Calculations on the reaction Ru(cymene)(chd·H)* + H2 → RuH(cymene)* + chd·H2 on non-crystalline SiO2 (OH coverage 4.1 nm⁻²) carrying the adduct of O-H* + Ru(cymene)(chd) → O-Ru(cymene)(chd·H)* (1.45 nm² cell, gas at 10 Pa) with transition-state theory on HSE06-D3(BJ)//r2SCAN+rVV10 (remark: not checked against measurements; a higher saddle may lie on the way; a lower path may exist; a structure isn't fully relaxed; one patch of a glass that a learned potential made; the precursor's own reaction is doubtful; the slab has a lower form; with estimated vibrations) yield a common logarithm of the forward reaction rate coefficient (per second, from the adsorbed state) at 250 °C of -2.5.
Calculations on the reaction RuCpEt(CO)2 → C9H9O2Ru* + H* (by C-H scission, with the H going to the surface's N; RuCpEt(CO)2 = dicarbonyl(cyclopentadienyl)(ethyl)ruthenium) on clean TiN (100) facet (1.16 nm² cell, gas at 10 Pa) with transition-state theory on optB88-vdW//r2SCAN+rVV10 (remark: r2SCAN+rVV10 missed its lab check on sticking probabilities; with estimated vibrations) yield a common logarithm of the forward reaction rate coefficient (per second, from the adsorbed state) at 250 °C of -1.7.